1. Zr15C11NO3 in Cm, monoclinic: DFT (PBEsol) mean density of states in a window of roughly ±0.4 eV centred on EF 0.298 states/eV per atom
2. NbTa4Mo4 in Imm2: DFT (PBEsol) V/N 16 A^3/atom
3. Co6Ni3Cu in Amm2, neutral Ni vacancy (next to 8 Co, 2 Cu and 2 Ni), 30-atom cell: BEEF-vdW mean density of states in a window of roughly ±0.4 eV centred on EF 1.067 states/eV per atom, near-EF spin polarization -71.57 %, net spin magnetic moment per cell 35.35 Bohr magnetons, largest atomic spin magnetic moment 1.746 Bohr magnetons
4. VWCo2Ge2 in Pmn21, orthorhombic: hybrid DFT (HSE06) formation enthalpy 0.0 eV atom⁻¹
5. Fr3TeSe in P3, trigonal, neutral missing Fr atom (v_Fr) (site 2 of 2), cell size N_atoms = 30: DFT (r2SCAN) calculated max. energy gap near EF 1.409 eV, calculated HOMO-LUMO energy gap ΔEHL 0.000 eV
6. Sc2In3AlN6 in P31m, trigonal, O-on-N substitution (O_N) (next to 3 In and 1 Sc), 16.7% O doping: DFT (r2SCAN) a-axis length 5.994 Å, lattice constant c 5.569 Å, mean distance between the dopant and its 4 nearest neighbours 2.183 Å, ΔV_atom/V_atom 1.214 %
7. GaAl7P3As5 in Pm, monoclinic, neutral missing As atom (v_As) (site 4 of 5), cell size N_atoms = 32: DFT (PBEsol) largest atomic spin magnetic moment 0.086 Bohr magnetons
8. YNbSn in P4/nmm, (100) surface, 4.2 Å film: rev-vdW-DF2 (remark: doubtful: it includes the strain energy of another functional's geometry) E_surf 1.6 J m-2
9. Ag3AsS4 (silver thioarsenate) in Pmn21, orthorhombic, Br-on-S substitution (Br_S) (site 1 of 3), sublattice concentration 1/16: r2SCAN+D4 net spin magnetic moment per cell 1 Bohr magnetons, largest atomic spin magnetic moment 0.147 Bohr magnetons
10. ZrRuPdGa in I-4m2, (100) surface, 4.2 Å film: r2SCAN+D3(BJ)-ATM calculated Eg 0.0 eV
11. BaSrScTiO6 in F-43m, cubic: MACE-MPA-0 (machine-learned potential) (remark: doubtful: the cell and its end members may not have kept one structure) ΔE_mix vs. Fm-3m Ba2ScTiO6 and Fm-3m Sr2ScTiO6 4.357 meV/atom
12. Mg2CuInS4 in I-42m, (100) surface, 5.6 Å film: hybrid DFT (HSE06) E_surf 1.0 J m-2